First-principles data

At the HSE06 on r2SCAN geometries level, an O atom (bonded to 1 In and 3 Zn at 1.98 to 2.14 Å) in amorphous InGaZnO4 of low density (4.75 g/cm³) (defect-free, quenched sample 8) (remark: such values missed their lab check; a learned potential made the glass) shows a quadrupole coupling C_Q of ¹⁷O of 3.37 MHz.